Computed values

## ScRu₂Ga₂ (P4/mbm, No. 127), tin dopant on a gallium site, substitution level 1/12
N12 results
DOS near E_F (about ±0.4 eV): 0.468 states/eV per atom

## TiPd₂Sn, thin (100)-oriented layer, ~8 Å thick ({110} of the parent tetragonal lattice), outermost Pd replaced by Ni
HSE results
magnetization M: 0.33 μB per atom

## La₂Zn₅Al₃ (P4̄m2, No. 115), neutral interstitial carbon, pure-element reservoirs, 30-atom supercell
GGA-PBEsol results
formation energy: 1.45 eV

## Hf₂TaSi₂, thin (100)-oriented layer, thickness t ≈ 14 Å (ordered-cell indices), Nb substitution at the outermost Hf sites
DFT-LDA results
calculated VBM–CBM gap: 0.00 eV

## Co₅Cu₂ (R3̄m, No. 166), (112̄0) surface plane, 4.9 Å thin film
SevenNet-l3i5 (machine-learned potential) results
surface energy: 2.38 J m-2

## BaYCo₄P₄ (P4/mmm, No. 123), (101) surface plane, 3.5 Å thin film
HSE results
remark: doubtful
magnetization M: 0.50 μB per atom

## Mg4ZnCdO6 (C2)
GGA-PBEsol results
crystal density: 5.085 g/cm³
average nearest-neighbour interatomic distance: 2.081 Å
a-axis lattice constant: 5.317 Å
b lattice parameter: 9.151 Å
unit-cell edge length c: 5.299 Å
β angle of the conventional unit cell: 110.0 °

## tetradymite-type Sb2SeTe2 (R-3m), Fe substituting for Sb, 1 in 14
PET-OMat-S (machine-learned potential) results
remark: doubtful: it includes the strain energy of another functional's geometry
ΔE_sub: 1.01 eV